Simulation summary

Formula & Symmetry & Case & Functional & Remark & Result & lab value \\
\hline
nevskite (BiSe) & - & point defect Pb_Bi (site 3 of 3), x_Pb = 5.56% & PBE+D3(BJ) & - & unit-cell parameter a 4.188 Å; unit cell dimension c 22.93 Å; average distance from the dopant site to its 6 nearest neighbors 3.059 Å; volume change per atom -0.300 % & - \\
ZrB2 & - & (11-20)-oriented film, approx. thickness 9 Å, Nb instead of the outermost Zr & r2SCAN+rVV10 & - & electron work function 4.9 eV & - \\
ordered Hf0.5Zr0.5SiO4 & C222, orthorhombic & - & DFT-PBE & - & bulk modulus 190 GPa & - \\
CoNi2Al3 & P-3m1, trigonal & point defect Au_Ni, x_Au = 25% & DFT-PBEsol & - & unit-cell parameter a 4.087 Å; unit cell dimension c 5.109 Å; average distance from the dopant site to its 8 nearest neighbors 2.607 Å; volume change per atom 6.260 % & - \\
wurtzite InN(10-10) & - & film thickness 12.2 Å & DFT (LDA) & - & E_vac − E_CBM 5.2 eV & InN (P63mc): electron affinity 5.8 eV (approximate) \\
ZrMoN2 & P3m1, trigonal & point defect Hf_Zr, substituted fraction x = 1/9 & DFT-PBEsol & doubtful & substitutional energy 0.1 eV & - \\
Ag(0001) & R-3m, rhombohedral & film thickness 14.2 Å & DFT-PBEsol & - & electron work function 4.6 eV & Ag (fcc (A1), Fm-3m): work function 4.5 eV \\
TaSTe & I-4m2, tetragonal & - & PET-OMAD-S (machine-learned potential) & doubtful & average volume per atom 23 Å^3/atom & - \\